Relaxed structures from a DFT study of interstitial Li in In3AlAs4 (P-43m)

They can include metastable forms and reference structures, such as a clean host or a free molecule. Learned potentials proposed many of the starting structures, and made any amorphous part.

A periodic cell (Al6As24In18Li, charge +1), relaxed in r2SCAN+rVV10:
49
Lattice="-5.9727 -5.9727 5.9727 -5.9727 5.9727 5.9727 -5.9727 0 -11.9455" pbc="T T T"
As -7.387 1.412 -7.421
In -8.959 -2.927 -5.975
Al -5.97 0.001 -5.967
In -8.957 2.922 -5.977
As -10.522 -4.535 -4.528
As -7.39 -1.424 -4.532
As -10.522 1.411 -4.529
As -4.538 1.43 -4.549
In -11.959 -2.952 -2.961
In -8.945 0.004 -2.982
In -2.99 -0.001 -2.989
In -11.925 3.022 -3.021
In -5.939 2.961 -2.96
As -10.491 -1.43 -1.427
As -4.544 -1.426 -1.435
As -13.36 1.443 -1.448
As -7.402 1.43 -1.426
As -10.52 4.527 -1.41
In -8.95 -2.988 0.01
Li -14.922 -0.011 -0.004
Al -11.902 0.006 -0.001
Al -5.971 -0.004 -0.002
Al -0.038 0.003 -0.004
In -8.949 2.978 0.009
As -13.36 -1.444 1.438
As -7.397 -1.429 1.429
As -1.451 -1.431 1.423
As -10.503 1.432 1.442
As -4.539 1.428 1.423
As -7.404 4.55 1.43
In -5.977 -2.989 2.979
In -8.947 -0.002 2.984
In -2.994 0.004 2.979
In -11.937 2.985 2.988
In -6.001 2.96 2.956
In -14.925 -0.004 3.051
As -7.407 -4.54 4.529
As -10.509 -1.42 4.539
As -4.553 -1.422 4.527
As -7.404 1.432 4.547
As -4.551 4.531 4.527
As -13.362 1.439 4.553
In -8.968 -2.996 5.959
Al -11.944 -0.007 5.972
Al -5.971 0.003 5.963
In -8.969 2.985 5.959
As -7.393 -1.448 7.376
As -10.524 1.437 7.391
In -8.954 -0.001 8.889

A periodic cell (Al6As24In18Li, charge -1), relaxed in r2SCAN+rVV10:
49
Lattice="-5.9727 -5.9727 5.9727 -5.9727 5.9727 5.9727 -5.9727 0 -11.9455" pbc="T T T"
In -8.916 -0.041 -8.968
As -7.374 1.442 -7.437
In -8.964 -2.942 -5.972
Al -11.942 0.002 -5.971
Al -5.978 0.014 -5.974
In -8.953 2.956 -5.987
As -10.52 -4.566 -4.525
As -7.407 -1.422 -4.529
As -10.527 1.436 -4.526
As -4.531 1.415 -4.53
In -5.943 -2.957 -2.968
In -11.904 -2.908 -2.991
In -8.996 -0.035 -2.976
In -2.953 0.02 -2.967
In -11.967 3.05 -3.002
In -5.965 2.934 -2.934
As -10.513 -1.436 -1.359
As -4.537 -1.394 -1.424
As -13.36 1.416 -1.442
As -7.423 1.38 -1.421
As -10.514 4.546 -1.411
In -8.941 -3.001 0.038
Li -14.921 -0.034 -0.001
Al -11.938 -0.005 0.004
Al -5.973 0.016 -0.008
In -8.945 2.971 -0.003
As -13.335 -1.45 1.439
As -7.419 -1.375 1.42
As -4.512 1.361 1.41
As -10.557 1.456 1.419
As -7.404 4.521 1.441
In -5.942 2.927 2.93
In -6.008 -2.954 2.954
In -14.9 -0.013 3.042
In -8.989 0.045 2.965
As -10.504 -1.428 4.54
As -4.547 -1.426 4.526
As -7.395 1.416 4.524
As -4.58 4.538 4.539
As -7.363 -4.518 4.551
As -13.351 1.447 4.56
In -8.966 2.97 5.917
Al -5.977 -5.969 5.967
In -8.975 -3.009 5.967
Al -11.948 -0.022 5.981
As -7.406 4.534 7.332
As -7.413 -1.434 7.384
As -10.536 1.459 7.385
In -8.98 0.002 8.896

A periodic cell (Al6As24In18Li, charge +1), relaxed in r2SCAN+rVV10:
49
Lattice="-5.9727 -5.9727 5.9727 -5.9727 5.9727 5.9727 -5.9727 0 -11.9455" pbc="T T T"
As -7.399 -1.417 -10.514
As -7.426 1.41 -7.39
In -8.952 -2.997 -6.058
Al -5.971 0.001 -5.973
In -8.972 2.992 -5.984
As -10.528 1.444 -4.555
As -10.498 -4.525 -4.522
As -7.413 -1.449 -4.531
As -4.554 1.405 -4.513
In -12.035 -2.985 -2.985
Li -8.95 -3 -2.979
In -2.963 -0.002 -2.974
In -8.953 0.084 -2.991
In -11.955 2.992 -2.997
As -13.363 1.403 -1.461
As -10.499 -1.444 -1.449
As -4.518 -1.422 -1.415
As -7.386 1.443 -1.42
As -10.529 4.52 -1.414
Al -11.946 0.001 -0.003
Al -5.971 -0.005 0.001
In -8.947 2.988 0.007
In -8.967 -2.994 0.084
As -13.358 -1.453 1.411
As -7.394 -1.425 1.444
As -10.49 1.407 1.416
As -4.555 1.434 1.428
As -7.399 4.554 1.424
In -11.934 -2.979 2.997
In -5.972 -2.995 2.986
In -14.932 -0.085 2.984
In -8.943 0.002 2.999
In -2.998 0.003 2.971
In -11.852 2.986 2.984
In -5.974 2.998 2.984
As -10.517 -1.414 4.54
As -4.549 -1.424 4.527
As -13.392 1.448 4.52
As -7.389 1.435 4.544
As -7.397 -4.533 4.554
Al -5.975 -5.967 5.974
In -8.977 -2.99 5.966
Al -11.944 0.006 5.97
Al -5.972 -0.005 5.971
In -8.941 2.983 5.978
As -7.425 -1.423 7.385
As -10.521 1.439 7.39
In -8.981 -0.002 8.943
As -10.521 -1.417 10.517

A periodic cell (Al6As24In18Li, charge +1), relaxed in r2SCAN+rVV10 with forces of up to 0.30 eV/Å left:
49
Lattice="-5.9727 -5.9727 5.9727 -5.9727 5.9727 5.9727 -5.9727 0 -11.9455" pbc="T T T"
As -7.426 1.393 -7.408
In -9.045 -3.033 -5.973
Al -5.997 0.008 -5.962
In -8.971 2.946 -5.981
As -10.513 1.383 -4.551
As -10.556 -4.591 -4.522
As -7.436 -1.467 -4.53
As -4.55 1.389 -4.526
In -11.974 -3.019 -2.979
In -8.998 -0.024 -2.954
In -3 -0.045 -2.974
In -11.969 2.945 -3.048
In -5.97 2.952 -2.979
In -5.993 -3.024 -2.906
As -10.535 -1.481 -1.422
As -4.554 -1.454 -1.403
As -13.402 1.382 -1.433
As -7.394 1.381 -1.44
As -10.529 4.512 -1.433
In -8.983 -3.029 0.014
Al -11.961 -0.072 0.013
Al -5.986 -0.034 0.024
In -8.894 2.95 0.002
Li -11.847 2.957 0.033
As -13.387 -1.485 1.441
As -7.424 -1.471 1.43
As -4.557 1.397 1.442
As -7.4 4.518 1.45
As -10.497 1.387 1.455
In -6.001 -3.023 2.994
In -8.936 -0.067 3.032
In -14.923 -0.024 2.964
In -3.005 -0.042 2.985
In -5.975 2.951 2.999
As -7.426 -4.576 4.546
As -4.572 -1.458 4.536
As -10.536 -1.46 4.556
As -13.404 1.376 4.568
As -7.407 1.403 4.555
As -4.558 4.511 4.557
In -8.979 -3.029 5.98
Al -11.949 -0.031 5.992
Al -5.991 -0.038 5.977
In -8.977 2.938 5.977
Al -5.999 5.938 5.969
As -7.413 -1.469 7.4
As -10.53 1.406 7.419
As -7.432 4.513 7.392
In -8.996 -0.068 8.936

A periodic cell (Al6As24In18Li, charge +1), relaxed in r2SCAN+rVV10:
49
Lattice="-5.9727 -5.9727 5.9727 -5.9727 5.9727 5.9727 -5.9727 0 -11.9455" pbc="T T T"
As -7.397 1.435 -7.437
In -8.995 -2.998 -6.007
Al -5.984 -0.016 -6.022
In -8.953 2.973 -5.993
As -10.541 -4.552 -4.578
As -7.431 -1.433 -4.597
As -10.527 1.426 -4.584
As -4.566 1.435 -4.597
In -11.953 -2.978 -3.029
In -6.058 -2.998 -3.031
In -14.919 -0.007 -2.995
In -8.982 -0.013 -3.032
In -2.996 0.083 -3.026
In -11.953 2.968 -3.022
As -4.537 -1.453 -1.483
As -10.526 -1.427 -1.464
As -7.393 1.402 -1.498
As -10.531 4.54 -1.481
As -13.381 1.438 -1.449
In -8.962 2.965 -0.116
In -8.977 -2.988 -0.044
Al -11.958 -0.005 -0.038
Al -5.985 -0.009 -0.039
As -7.396 -1.459 1.381
As -13.38 -1.423 1.399
As -10.501 1.424 1.412
As -4.525 1.394 1.381
As -7.425 4.519 1.409
In -11.955 -2.985 2.937
In -14.95 -0.002 2.938
In -5.887 2.978 2.941
In -5.974 -2.988 2.965
In -8.962 -0.085 2.961
In -2.982 -0.003 2.976
Li -8.965 3.014 2.964
As -7.4 -4.536 4.524
As -10.536 -1.46 4.528
As -4.559 -1.422 4.51
As -13.403 1.408 4.517
As -7.426 1.45 4.487
Al -11.956 -0.006 5.936
Al -5.986 0.005 5.934
Al -5.986 5.954 5.939
In -8.956 -2.989 5.957
In -8.982 2.971 6.027
As -7.41 -1.418 7.367
As -10.539 1.395 7.403
As -7.408 4.54 7.388
As -10.502 -1.435 10.5

A periodic cell (Al12As48In36Li, charge +1), relaxed in r2SCAN+rVV10:
97
Lattice="5.9727 11.9455 5.9727 5.9727 5.9727 -11.9455 -5.9727 11.9455 -5.9727" pbc="T T T"
As 1.421 19.356 -16.481
In 2.987 17.919 -14.856
As 4.536 13.369 -13.368
As 1.414 16.475 -13.355
As 4.558 19.36 -13.356
As 4.545 25.323 -13.366
Al 5.974 11.952 -11.939
In 2.989 14.928 -11.934
Al 0 17.924 -11.939
Al 5.975 17.913 -11.936
In 2.984 20.906 -11.933
As 4.546 10.515 -10.524
As 1.427 13.367 -10.515
As -1.438 16.496 -10.522
As 4.543 16.488 -10.515
As 1.427 19.345 -10.513
As 4.545 22.463 -10.515
As 7.387 25.302 -10.504
In 0.007 8.958 -8.962
In 2.996 11.948 -8.96
In 8.957 11.958 -8.957
In 5.972 14.933 -8.958
In 0.024 14.962 -8.987
In 2.987 17.918 -8.959
In 8.95 17.917 -8.96
In 5.972 20.902 -8.961
In 2.985 23.891 -8.961
In 5.967 26.877 -8.959
In 5.953 8.989 -8.93
As 4.545 7.396 -7.404
As 1.441 10.511 -7.408
As 7.411 10.523 -7.395
As -1.419 13.384 -7.41
As 4.55 13.37 -7.403
As 1.43 16.488 -7.396
As 7.398 16.491 -7.4
As 4.546 19.343 -7.405
As 10.507 19.352 -7.408
As 1.428 22.463 -7.404
As 7.399 22.46 -7.401
As 4.544 25.319 -7.402
In 2.996 8.96 -5.972
Li -2.982 11.94 -5.974
Al 0.05 11.945 -5.973
Al 5.975 11.947 -5.97
In 2.997 14.929 -5.978
In 8.949 14.932 -5.973
In -2.986 15.007 -5.974
Al 0.002 17.924 -5.98
Al 5.971 17.917 -5.975
Al 11.899 17.918 -5.974
In 2.986 20.901 -5.988
In 8.953 20.904 -5.972
Al 5.976 23.893 -5.981
As 1.428 7.404 -4.553
As 1.438 19.343 -4.551
As 4.559 22.449 -4.563
As -1.419 10.508 -4.534
As 4.549 10.517 -4.548
As 1.44 13.381 -4.54
As 7.401 13.373 -4.543
As -1.415 16.508 -4.532
As 4.548 16.486 -4.549
As 10.508 16.485 -4.54
As 7.399 19.345 -4.548
In 2.987 23.893 -3.063
In 2.989 5.986 -2.99
In 0.026 8.932 -2.956
In 5.973 8.96 -2.987
In 2.995 11.943 -2.99
In 0.005 14.932 -2.986
In 5.973 14.93 -2.989
In 2.987 17.906 -2.994
In 8.952 17.922 -2.988
In -0.024 20.876 -3.018
As 1.415 4.564 -1.443
As 4.544 7.406 -1.428
As 1.431 10.525 -1.429
As 4.544 13.374 -1.432
As 1.431 16.488 -1.428
As 7.401 16.49 -1.433
As 4.56 19.329 -1.444
As 1.422 22.453 -1.44
In 2.986 8.961 -0.001
Al 5.969 11.941 -0.011
In 2.988 14.927 -0.001
In 8.961 14.935 -0.012
Al -0.003 17.907 -0.003
Al 5.977 17.908 0.001
In 2.988 20.829 -0.001
As 1.429 7.407 1.429
As 4.543 10.524 1.427
As 1.428 13.374 1.427
As 7.387 13.387 1.409
As 4.545 16.489 1.426
In 5.968 14.933 2.984
In 2.989 17.907 2.99

A periodic cell (Al12As48In36Li, charge +1), relaxed in r2SCAN+rVV10 with forces of up to 0.24 eV/Å left:
97
Lattice="5.9727 11.9455 5.9727 5.9727 5.9727 -11.9455 -5.9727 11.9455 -5.9727" pbc="T T T"
Al 0.001 17.913 -17.904
As 1.424 19.352 -16.489
In 2.981 17.922 -14.932
As 1.43 16.486 -13.381
As 4.536 25.299 -13.357
In 2.988 14.928 -11.953
Al 0.001 17.907 -11.955
In 2.988 20.901 -11.961
Al 0.015 11.942 -11.943
Al 5.963 11.934 -11.943
Al 5.966 17.911 -11.946
Al 5.976 23.883 -11.93
As 4.537 10.512 -10.516
As 1.432 13.38 -10.523
As 7.383 13.362 -10.509
As -1.418 16.49 -10.512
As 4.538 16.488 -10.52
As 1.438 19.335 -10.536
As 4.545 22.443 -10.515
As 7.399 25.321 -10.517
In 2.988 5.979 -8.957
In 0.016 8.957 -8.954
In 5.967 8.956 -8.959
In 2.986 11.948 -8.964
In 8.953 11.942 -8.957
In -2.981 11.959 -8.952
In 0.003 14.922 -8.959
In 5.959 14.93 -8.958
In 2.989 17.916 -8.964
In 5.994 20.901 -8.958
In 3.019 23.922 -8.981
In 5.973 26.874 -8.959
In 8.94 17.948 -8.931
As 4.55 7.399 -7.399
As 1.433 10.526 -7.406
As 7.398 10.515 -7.407
As -1.42 13.375 -7.394
As 4.546 13.37 -7.401
As 1.439 16.485 -7.413
As 7.405 16.472 -7.403
As 4.567 19.328 -7.413
As 1.438 22.469 -7.415
As 7.41 22.465 -7.404
As 4.551 25.322 -7.382
In 2.989 2.995 -5.971
Al 0.006 5.961 -5.967
In -2.981 8.956 -5.959
In 2.983 8.954 -5.99
Al 0 11.938 -5.971
Al 5.972 11.939 -5.98
In -2.985 14.922 -5.971
In 2.987 14.921 -5.977
In 8.963 14.927 -5.957
Al 0 17.867 -5.973
Al 5.989 17.909 -5.97
Li 0.094 20.913 -5.953
In 3.074 20.901 -5.97
In 8.96 20.9 -5.975
As 1.421 7.415 -4.553
As 4.521 10.531 -4.559
As 1.421 13.378 -4.553
As 4.54 16.49 -4.557
As -1.434 10.524 -4.541
As 7.383 13.374 -4.544
As -1.438 16.486 -4.534
As 10.513 16.491 -4.537
As 1.442 19.334 -4.528
As 7.402 19.348 -4.548
As 4.559 22.48 -4.525
In 5.964 8.955 -3.064
In 0.002 2.996 -2.984
In 2.959 5.949 -3.015
In -2.984 5.979 -2.984
In -0.016 8.954 -2.99
In 2.978 11.955 -2.992
In -0.003 14.921 -2.986
In 5.972 14.942 -2.982
In 3.026 17.898 -2.949
In 0 20.905 -2.905
As 1.434 4.547 -1.419
As -1.424 7.399 -1.423
As 4.536 7.392 -1.436
As 1.414 10.529 -1.45
As -1.426 13.369 -1.428
As 4.538 13.38 -1.438
As 1.417 16.493 -1.435
As 7.406 16.494 -1.432
As 4.562 19.359 -1.412
As 1.447 22.479 -1.415
In 2.912 8.954 -0.006
Al 5.971 11.992 0.002
In 2.991 14.942 -0.004
As 4.531 10.52 1.435
As 1.432 13.374 1.407
As 7.407 13.385 1.434
As 4.54 16.493 1.433
As 4.564 13.375 4.549

A periodic cell (Al6As24In18Li, charge +1), relaxed in r2SCAN+rVV10:
49
Lattice="-5.9727 -5.9727 5.9727 -5.9727 5.9727 5.9727 -5.9727 0 -11.9455" pbc="T T T"
As -7.401 1.432 -7.389
In -9.071 -2.882 -6.094
In -8.963 3.003 -5.978
Al -5.998 -0.004 -5.943
As -10.457 -4.551 -4.547
As -7.405 -1.497 -4.539
As -13.372 -1.431 -4.536
As -10.504 1.428 -4.546
As -4.551 1.429 -4.539
As -13.354 4.549 -4.53
In -11.949 -3.02 -3.013
In -8.943 -0.008 -3.009
In -2.95 0.037 -3.002
In -11.966 2.948 -2.99
In -5.848 -2.875 -2.874
As -10.469 -1.49 -1.484
As -7.403 1.431 -1.454
As -4.454 -1.35 -1.353
As -13.392 1.416 -1.394
As -10.583 4.462 -1.354
Al -11.87 -0.084 -0.08
In -8.941 -3.028 -0.012
Al -17.892 -0.004 0.003
Al -5.991 0.027 0.015
In -8.946 2.946 0.027
As -13.382 -1.395 1.431
As -7.422 -1.433 1.408
As -10.556 1.419 1.443
As -4.549 1.452 1.427
As -7.404 4.551 1.413
Li -13.428 1.502 1.491
In -11.941 -2.965 2.982
In -5.998 -3.001 2.953
In -8.972 -0.016 2.982
In -2.968 0.04 2.957
In -5.982 2.999 2.979
In -15.035 -0.116 3.092
As -10.507 -1.438 4.544
As -4.614 -1.352 4.457
As -13.363 1.421 4.48
As -7.413 1.431 4.519
As -4.55 4.537 4.536
As -7.382 -4.535 4.56
Al -11.94 -0.002 5.947
In -8.953 -2.984 5.974
Al -5.999 0.024 5.982
In -8.925 2.967 6
As -10.514 1.421 7.397
In -8.966 -0.013 8.964

A periodic cell (Al6As24In18Li, charge +1), relaxed in HSE06:
49
Lattice="-5.9727 -5.9727 5.9727 -5.9727 5.9727 5.9727 -5.9727 0 -11.9455" pbc="T T T"
As -7.387 1.412 -7.421
In -8.959 -2.927 -5.975
Al -5.97 0.001 -5.967
In -8.957 2.922 -5.977
As -10.522 -4.535 -4.528
As -7.39 -1.424 -4.532
As -10.522 1.411 -4.529
As -4.538 1.43 -4.549
In -11.959 -2.952 -2.961
In -8.945 0.004 -2.982
In -2.99 -0.001 -2.989
In -11.925 3.022 -3.021
In -5.939 2.961 -2.96
As -10.491 -1.43 -1.427
As -4.544 -1.426 -1.435
As -13.36 1.443 -1.448
As -7.402 1.43 -1.426
As -10.52 4.527 -1.41
In -8.95 -2.988 0.01
Li -14.922 -0.011 -0.004
Al -11.902 0.006 -0.001
Al -5.971 -0.004 -0.002
Al -0.038 0.003 -0.004
In -8.949 2.978 0.009
As -13.36 -1.444 1.438
As -7.397 -1.429 1.429
As -1.451 -1.431 1.423
As -10.503 1.432 1.442
As -4.539 1.428 1.423
As -7.404 4.55 1.43
In -5.977 -2.989 2.979
In -8.947 -0.002 2.984
In -2.994 0.004 2.979
In -11.937 2.985 2.988
In -6.001 2.96 2.956
In -14.925 -0.004 3.051
As -7.407 -4.54 4.529
As -10.509 -1.42 4.539
As -4.553 -1.422 4.527
As -7.404 1.432 4.547
As -4.551 4.531 4.527
As -13.362 1.439 4.553
In -8.968 -2.996 5.959
Al -11.944 -0.007 5.972
Al -5.971 0.003 5.963
In -8.969 2.985 5.959
As -7.393 -1.448 7.376
As -10.524 1.437 7.391
In -8.954 -0.001 8.889

A periodic cell (Al6As24In18Li, net moment 1 μB), relaxed in HSE06:
49
Lattice="-5.9727 -5.9727 5.9727 -5.9727 5.9727 5.9727 -5.9727 0 -11.9455" pbc="T T T"
In -8.946 -0.015 -8.97
As -7.385 1.43 -7.431
In -8.96 -2.932 -5.975
Al -5.974 0.007 -5.97
In -8.954 2.938 -5.978
As -10.521 -4.547 -4.532
As -7.397 -1.426 -4.528
As -10.521 1.424 -4.525
As -4.535 1.428 -4.539
In -11.931 -2.931 -2.972
In -8.964 -0.014 -2.976
In -2.977 0.005 -2.981
In -11.944 3.031 -3.01
In -5.954 2.949 -2.95
As -10.502 -1.429 -1.398
As -4.542 -1.415 -1.432
As -13.366 1.429 -1.444
As -7.41 1.413 -1.423
As -10.517 4.531 -1.411
In -8.947 -2.99 0.022
Li -14.926 -0.018 -0.002
Al -11.917 0.003 0.003
Al -5.97 0.006 -0.005
Al -0.024 0.001 -0.006
In -8.947 2.972 0.007
As -13.354 -1.442 1.438
As -7.402 -1.411 1.427
As -10.523 1.441 1.436
As -4.526 1.403 1.415
As -7.404 4.537 1.435
In -5.971 2.947 2.941
In -5.985 -2.977 2.97
In -14.923 -0.011 3.044
In -8.961 0.012 2.978
In -11.926 2.993 2.995
As -7.389 -4.531 4.533
As -10.509 -1.428 4.539
As -4.548 -1.423 4.526
As -7.401 1.431 4.534
As -4.56 4.533 4.536
As -13.366 1.445 4.55
In -8.965 2.984 5.942
In -8.969 -3.004 5.959
Al -11.948 -0.007 5.973
Al -5.973 0.004 5.969
As -7.403 -1.444 7.382
As -10.522 1.449 7.389
As -7.412 4.538 7.373
In -8.965 -0.009 8.894

A periodic cell (Al6As24In18Li, charge -1), relaxed in HSE06:
49
Lattice="-5.9727 -5.9727 5.9727 -5.9727 5.9727 5.9727 -5.9727 0 -11.9455" pbc="T T T"
In -8.918 -0.04 -8.968
As -7.376 1.446 -7.441
In -8.963 -2.936 -5.973
Al -11.944 0.004 -5.97
Al -5.98 0.013 -5.974
In -8.951 2.957 -5.985
As -10.513 -4.563 -4.529
As -7.406 -1.425 -4.526
As -10.526 1.44 -4.523
As -4.532 1.421 -4.529
In -5.946 -2.964 -2.969
In -11.905 -2.902 -2.993
In -8.995 -0.037 -2.975
In -2.953 0.021 -2.973
In -11.963 3.054 -2.997
In -5.964 2.93 -2.934
As -10.512 -1.435 -1.366
As -4.535 -1.399 -1.431
As -13.368 1.417 -1.444
As -7.424 1.39 -1.422
As -10.514 4.541 -1.408
In -8.943 -2.999 0.04
Li -14.922 -0.037 -0.001
Al -11.939 -0.007 0.003
Al -5.971 0.02 -0.008
In -8.942 2.969 0.003
As -13.339 -1.45 1.441
As -7.413 -1.384 1.424
As -4.511 1.374 1.411
As -10.549 1.455 1.424
As -7.398 4.525 1.438
In -5.95 2.926 2.93
In -6.001 -2.961 2.957
In -14.91 -0.024 3.041
In -8.986 0.039 2.969
As -7.367 -4.518 4.547
As -10.51 -1.433 4.538
As -4.546 -1.425 4.525
As -7.4 1.423 4.525
As -4.574 4.535 4.538
As -13.364 1.451 4.553
In -8.967 2.972 5.921
In -8.975 -3.011 5.961
Al -11.948 -0.009 5.976
Al -5.976 5.97 5.97
As -7.407 4.532 7.343
As -7.414 -1.436 7.382
As -10.528 1.459 7.389
In -8.977 -0.01 8.898

A periodic cell (Al6As24In18Li, charge +1), relaxed in DD-RSH-CAM:
49
Lattice="-5.9727 -5.9727 5.9727 -5.9727 5.9727 5.9727 -5.9727 0 -11.9455" pbc="T T T"
As -7.387 1.412 -7.421
In -8.959 -2.927 -5.975
Al -5.97 0.001 -5.967
In -8.957 2.922 -5.977
As -10.522 -4.535 -4.528
As -7.39 -1.424 -4.532
As -10.522 1.411 -4.529
As -4.538 1.43 -4.549
In -11.959 -2.952 -2.961
In -8.945 0.004 -2.982
In -2.99 -0.001 -2.989
In -11.925 3.022 -3.021
In -5.939 2.961 -2.96
As -10.491 -1.43 -1.427
As -4.544 -1.426 -1.435
As -13.36 1.443 -1.448
As -7.402 1.43 -1.426
As -10.52 4.527 -1.41
In -8.95 -2.988 0.01
Li -14.922 -0.011 -0.004
Al -11.902 0.006 -0.001
Al -5.971 -0.004 -0.002
Al -0.038 0.003 -0.004
In -8.949 2.978 0.009
As -13.36 -1.444 1.438
As -7.397 -1.429 1.429
As -1.451 -1.431 1.423
As -10.503 1.432 1.442
As -4.539 1.428 1.423
As -7.404 4.55 1.43
In -5.977 -2.989 2.979
In -8.947 -0.002 2.984
In -2.994 0.004 2.979
In -11.937 2.985 2.988
In -6.001 2.96 2.956
In -14.925 -0.004 3.051
As -7.407 -4.54 4.529
As -10.509 -1.42 4.539
As -4.553 -1.422 4.527
As -7.404 1.432 4.547
As -4.551 4.531 4.527
As -13.362 1.439 4.553
In -8.968 -2.996 5.959
Al -11.944 -0.007 5.972
Al -5.971 0.003 5.963
In -8.969 2.985 5.959
As -7.393 -1.448 7.376
As -10.524 1.437 7.391
In -8.954 -0.001 8.889

A periodic cell (Al6As24In18Li, net moment 1 μB), relaxed in DD-RSH-CAM:
49
Lattice="-5.9727 -5.9727 5.9727 -5.9727 5.9727 5.9727 -5.9727 0 -11.9455" pbc="T T T"
In -8.946 -0.021 -8.966
As -7.38 1.428 -7.432
In -8.958 -2.923 -5.975
Al -5.977 0.004 -5.972
In -8.954 2.939 -5.978
As -10.519 -4.545 -4.533
As -7.389 -1.426 -4.528
As -10.526 1.423 -4.524
As -4.542 1.427 -4.544
In -11.934 -2.926 -2.974
In -8.964 -0.019 -2.98
In -2.977 0.013 -2.982
In -5.952 2.948 -2.95
In -11.941 3.038 -3.008
As -10.502 -1.432 -1.398
As -4.544 -1.409 -1.432
As -13.366 1.43 -1.445
As -7.41 1.413 -1.425
As -10.52 4.53 -1.403
In -8.944 -2.994 0.024
Li -14.926 -0.018 -0.003
Al -11.919 -0.001 -0.002
Al -5.97 0.013 -0.004
Al -0.022 -0.003 0
In -8.944 2.97 0.011
As -13.352 -1.442 1.437
As -7.399 -1.406 1.426
As -10.528 1.438 1.431
As -4.527 1.405 1.419
As -7.399 4.544 1.433
In -5.976 2.947 2.943
In -5.987 -2.98 2.967
In -14.925 -0.018 3.046
In -8.961 0.019 2.979
In -11.925 2.989 2.998
As -7.384 -4.534 4.539
As -10.513 -1.422 4.538
As -4.556 -1.423 4.527
As -7.395 1.43 4.54
As -4.562 4.534 4.537
As -13.365 1.442 4.551
In -8.97 2.98 5.941
In -8.972 -3.005 5.955
Al -11.947 -0.002 5.973
Al -5.97 0.002 5.971
As -7.4 -1.445 7.374
As -10.524 1.444 7.389
As -7.412 4.536 7.372
In -8.963 -0.016 8.893

A periodic cell (Al6As24In18Li, charge -1), relaxed in DD-RSH-CAM:
49
Lattice="-5.9727 -5.9727 5.9727 -5.9727 5.9727 5.9727 -5.9727 0 -11.9455" pbc="T T T"
In -8.918 -0.046 -8.962
As -7.37 1.446 -7.444
In -8.962 -2.926 -5.974
Al -11.939 0.001 -5.966
Al -5.985 0.009 -5.977
In -8.951 2.957 -5.984
Al -11.946 5.965 -5.969
As -10.51 -4.559 -4.53
As -7.397 -1.426 -4.525
As -10.53 1.44 -4.521
As -4.541 1.42 -4.535
In -5.943 -2.969 -2.965
In -11.908 -2.896 -2.995
In -8.996 -0.043 -2.98
In -2.954 0.031 -2.975
In -11.961 3.061 -2.996
In -5.961 2.93 -2.934
As -10.51 -1.438 -1.365
As -4.536 -1.391 -1.431
As -13.369 1.42 -1.445
As -7.425 1.392 -1.426
As -10.517 4.538 -1.399
In -8.938 -3.004 0.043
Li -14.921 -0.037 -0.002
Al -11.941 -0.011 -0.002
Al -5.97 0.029 -0.008
In -8.939 2.967 0.009
As -13.338 -1.45 1.44
As -7.409 -1.379 1.423
As -4.511 1.378 1.416
As -10.554 1.451 1.42
As -7.393 4.533 1.437
In -5.955 2.927 2.931
In -6.004 -2.966 2.954
In -14.913 -0.031 3.044
In -8.984 0.048 2.971
As -10.514 -1.426 4.537
As -4.555 -1.425 4.525
As -7.392 1.423 4.531
As -4.574 4.534 4.538
As -7.363 -4.523 4.552
As -13.363 1.447 4.552
In -8.972 2.967 5.919
In -8.978 -3.013 5.955
Al -11.947 -0.002 5.975
As -7.409 4.529 7.342
As -7.412 -1.439 7.373
As -10.529 1.455 7.39
In -8.974 -0.018 8.896
